DFT results

Q: What does Tersoff (force field) give for 8H-SiC (biaxially strained by +3% in the (0001) plane, cell otherwise fixed)?
A: The energy relative to the unstrained cell is 33.00 meV/atom and the mean in-plane stress, positive in tension is 15.95 GPa.

Q: What does SevenNet-l3i5 (machine-learned potential) give for Ga5AlN6 (space group Cm) (-1.2% biaxial strain in the (001) plane)?
A: The energy relative to the unstrained cell is 3.372 meV/atom and the mean in-plane stress, positive in tension is -3.964 GPa.

Q: What does r²SCAN give for K₃ClI₂ (space group P3̄m1, trigonal) ((112̄0) biaxial strain, ε = +2.4%)?
A: The energy relative to the unstrained cell is 3.313 meV/atom and the mean in-plane stress, positive in tension is 0.538 GPa.

Task: estimate the MACE-MPA-0+D3(BJ) (machine-learned potential) result for NaNbO₃ (space group R3m, rhombohedral) (-0.8% [0001] uniaxial strain).
Answer: energy relative to the unstrained cell 0.376 meV/atom and uniaxial stress, positive in tension -1.195 GPa

Task: estimate the SevenNet-0 (machine-learned potential) result for BaSrTi₂O₆ (space group P4/mmm, tetragonal) (+3% [110]/[001] shear strain).
Answer: energy relative to the unstrained cell 2.048 meV/atom and shear stress 2.686 GPa

Q: What does SevenNet-0 (machine-learned potential) give for CoNi4Si10 (space group R-3m) (-1.5% uniaxial strain along [0001])?
A: The energy relative to the unstrained cell is 0.904 meV/atom and the uniaxial stress, positive in tension is -1.458 GPa.

Q: What does optB88-vdW give for Cu₃In₂AlO₆ (space group C2/m, monoclinic) (ε = +2% along [100], all other strain components zero)?
A: The energy relative to the unstrained cell is 5.381 meV/atom and the uniaxial stress, positive in tension is 6.545 GPa.

Task: estimate the LDA result for Al₃As₂Sb (space group I4̄m2, tetragonal) ((001) biaxial strain, ε = +1%).
Answer: energy relative to the unstrained cell 1.542 meV/atom and mean in-plane stress, positive in tension 1.007 GPa